Ca4Pd2Ag3 (P-3m1) was studied in r2SCAN, where its 11 component of the elastic stiffness tensor in Voigt notation equals 85.8 GPa, its 12 component of the elastic stiffness tensor in Voigt notation equals 47.2 GPa, its 13 component of the elastic stiffness tensor in Voigt notation equals 32.8 GPa, its 33 component of the elastic stiffness tensor in Voigt notation equals 56.2 GPa, its 44 component of the elastic stiffness tensor in Voigt notation equals 18.0 GPa and its 14 component of the elastic stiffness tensor in Voigt notation equals 1.3 GPa.
Ti2PdZn8 (C2/m, No. 12) was studied in r2SCAN, where its 44 component of the elastic stiffness tensor in Voigt notation equals 63.1 GPa, its 55 component of the elastic stiffness tensor in Voigt notation equals 28.7 GPa, its 66 component of the elastic stiffness tensor in Voigt notation equals 62.0 GPa, its 15 component of the elastic stiffness tensor in Voigt notation equals -22.0 GPa, its 25 component of the elastic stiffness tensor in Voigt notation equals -4.6 GPa and its 35 component of the elastic stiffness tensor in Voigt notation equals 28.9 GPa.
AgScGeS3 (Cmcm, No. 63) was studied in r2SCAN, where its 11 component of the elastic stiffness tensor in Voigt notation equals 94.0 GPa, its 12 component of the elastic stiffness tensor in Voigt notation equals 24.8 GPa, its 13 component of the elastic stiffness tensor in Voigt notation equals 32.3 GPa, its 22 component of the elastic stiffness tensor in Voigt notation equals 48.3 GPa, its 23 component of the elastic stiffness tensor in Voigt notation equals 29.4 GPa and its 33 component of the elastic stiffness tensor in Voigt notation equals 171 GPa.
Within r2SCAN, BaPd3Al5 (Cmcm, No. 63) is found to have a 44 component of the elastic stiffness tensor in Voigt notation of 26.8 GPa, a 55 component of the elastic stiffness tensor in Voigt notation of 34.1 GPa and a 66 component of the elastic stiffness tensor in Voigt notation of 47.3 GPa.
Er5Mo2O12 (C2, No. 5) was studied in r2SCAN+U, where its 44 component of the elastic stiffness tensor in Voigt notation equals 58.3 GPa, its 55 component of the elastic stiffness tensor in Voigt notation equals 86.8 GPa, its 66 component of the elastic stiffness tensor in Voigt notation equals 59.0 GPa, its 15 component of the elastic stiffness tensor in Voigt notation equals -4.9 GPa, its 25 component of the elastic stiffness tensor in Voigt notation equals -4.5 GPa and its 35 component of the elastic stiffness tensor in Voigt notation equals -2.2 GPa.
Within r2SCAN, FeNi3 (R-3m, No. 166) is found to have a 11 component of the elastic stiffness tensor in Voigt notation of 364 GPa, a 12 component of the elastic stiffness tensor in Voigt notation of 143 GPa, a 13 component of the elastic stiffness tensor in Voigt notation of 109 GPa, a 33 component of the elastic stiffness tensor in Voigt notation of 403 GPa, a 44 component of the elastic stiffness tensor in Voigt notation of 70.2 GPa and a 14 component of the elastic stiffness tensor in Voigt notation of 36.1 GPa.
Within r2SCAN, BaCu2Si2O7 (Pnma, No. 62) is found to have a 11 component of the elastic stiffness tensor in Voigt notation of 103 GPa, a 12 component of the elastic stiffness tensor in Voigt notation of 58.9 GPa, a 13 component of the elastic stiffness tensor in Voigt notation of 78.5 GPa, a 22 component of the elastic stiffness tensor in Voigt notation of 214 GPa, a 23 component of the elastic stiffness tensor in Voigt notation of 75.1 GPa and a 33 component of the elastic stiffness tensor in Voigt notation of 143 GPa.
C6H5BKN3 (P-1, No. 2) was studied in r2SCAN+rVV10, where its 11 component of the elastic stiffness tensor in Voigt notation equals 18.6 GPa, its 12 component of the elastic stiffness tensor in Voigt notation equals 7.1 GPa, its 13 component of the elastic stiffness tensor in Voigt notation equals 3.7 GPa, its 22 component of the elastic stiffness tensor in Voigt notation equals 29.9 GPa, its 23 component of the elastic stiffness tensor in Voigt notation equals 6.4 GPa and its 33 component of the elastic stiffness tensor in Voigt notation equals 16.4 GPa.